Calculated properties

DFT-HSE06 predicts that a nearest-neighbor S(O)–V(O) pair in baddeleyite-type hafnia (charge +1, spin 1/2, on the O site with 3 Hf at a mean 2.08 Å and the O site with 3 Hf at a mean 2.08 Å, about C1 symmetry, nucleus: Hf with 6 O at 2.03 to 2.24 Å and 1 S at 3.24 Å, 3.43 Å from the atom with the most spin) (remark: hardly checked against measurements for such a metal; the orbital term is left out, and may be large; the isotropic part lacks core polarization) has a hafnium-177 hyperfine interaction tensor eigenvalue closest to zero of 113 MHz, a hafnium-177 hyperfine interaction tensor eigenvalue with the middle absolute value of 118 MHz and a largest-magnitude principal value of the ¹⁷⁷Hf hyperfine tensor of 144 MHz.

DFT-HSE06 gives a nearest-neighbor F(O)–Sc(Hf) pair in HZO [Pc] (polar orthorhombic phase, Hf and Zr in alternate (001) planes, charge -1, spin 1/2, on the O site with 2 Hf and 1 Zr at a mean 2.11 Å, about C1 symmetry, nucleus: Hf with 7 O at 2.06 to 2.32 Å, 3.26 Å from the atom with the most spin) (remark: hardly checked against measurements for such a metal; the isotropic part lacks core polarization) a hafnium-177 hyperfine interaction tensor eigenvalue closest to zero of -7.43 MHz, a hafnium-177 hyperfine interaction tensor eigenvalue with the middle absolute value of -12.9 MHz and a largest-magnitude principal value of the ¹⁷⁷Hf hyperfine tensor of -15.1 MHz.